Simulation summary

At the r²SCAN level, MoTa2W4 (R-3m) shows a states at the Fermi level of 0.37 per eV per atom.
At the r²SCAN level, IrAuZn (P4/nmm) shows a states at the Fermi level of 0.61 per eV per atom.